Task: estimate the r2SCAN+U result for Sr2Co(SO3)3 (space group P-1).
Answer: average volume per atom 14.3 Å3/atom

Task: estimate the HSE06, on the structure from r2SCAN+rVV10, of the electrons alone, at long wavelengths result for cubic Gd3InO6 (space group Ia-3).
Answer: refractive index n 1.954 and linear birefringence 0.000

Task: estimate the TASK result for monoclinic Be2Si2As3P (space group C2).
Answer: theoretical band gap Eg 1.65 eV

Task: estimate the Boltzmann equation in r2SCAN result for monoclinic ZnBeSi2N4 (space group Pc) (temperature: 300).
Answer: Tr(κL)/3 (r2SCAN, T = 300 K) 36.84 W/mK, 300 K lattice thermal conductivity (LTC) in the lowest-κ direction from r2SCAN Boltzmann transport calculations 34.04 W/mK, r2SCAN Boltzmann-transport lattice thermal conductivity anisotropy (highest/lowest direction) at room temperature 1.18, average frequency-normalised phonon linewidth at room temperature (Boltzmann transport, r2SCAN) 0.44 % and coherence fraction κC/(κP + κC) at room temperature from r2SCAN BTE calculations 0.53 %

Q: What does HSE06 hybrid DFT give for hexagonal Cs2TiGe3O9 (space group P6_3/m)?
A: The theoretical band gap Eg is 4.99 eV.

Q: What does r2SCAN+rVV10 give for the (221) surface of Rb2S3 (space group Cmc21)?
A: The surface energy per unit area is 0.30 J/m^2.

Task: estimate the r2SCAN meta-GGA result for double perovskite strontium aluminum tantalate.
Answer: theoretical EP at the smallest direct gap 0.00 eV

Task: estimate the r2SCAN meta-GGA result for Hf3Fe8Ga (space group R3m).
Answer: theoretical density 10.40 g/cm³, formation energy with respect to competing phases 37 meV per atom, cohesive energy of the solid 5.14 eV atom⁻¹ and Fermi-level density of states 0.52 per eV per atom